Computed values

Calculations on GaCaSi (P6_3/mmc) with DFT (r2SCAN) yield an absorption cross section per particle volume (C_abs/V) for a small sphere immersed in water, 400 to 700 nm of 12 μm²/μm³ and an absorption cross section per particle volume (C_abs/V) for a small sphere immersed in water, 700 to 1350 nm of 11 μm²/μm³.
Calculations on SnGa2Ag3 (Cmcm) with DFT (r2SCAN) yield an interband ε2 at 3 eV of 9.2 and an interband ε2 at 5 eV of 3.7.
With DFT (r2SCAN), we obtain for Ga3Sr2Ge (Fmmm) a real part ε1 of the complex permittivity for 633 nm light of 13 and an imaginary part of the dielectric function at 633 nm of 19.
Calculations on CuS2Br (P2_1/c) with r2SCAN+rVV10 yield an effective mass of electrons of 1.60 m_0.
Calculations on SnPd2La5 (I4/mcm) with DFT (r2SCAN) yield a total spin mag. moment incl. SO coupling of 0.90 μB per formula unit.
Calculations on Bi2RhCa6 (P-62m) with r2SCAN+rVV10 yield a modulus of rigidity of 23.4 GPa, an E-modulus of 58.5 GPa, a transverse contraction ratio of 0.25, a calculated density of 4.68 g/cm^3, an inverse volume compressibility of 39.3 GPa and a universal elastic anisotropy index of 0.03.
With DFT (r2SCAN), we obtain for Sn2InSc3 (C2/c) a N(EF) with SOC of 0.76 per eV per atom.
With DFT (r2SCAN), we obtain for Zn6AgCo (P4/mmm) an interband ε2 at 0.5 eV of 35, an interband ε2 at 0.75 eV of 42, an interband ε2 at 1 eV of 45, an interband ε2 at 1.25 eV of 34, an interband ε2 at 1.5 eV of 30 and an interband ε2 at 2 eV of 26.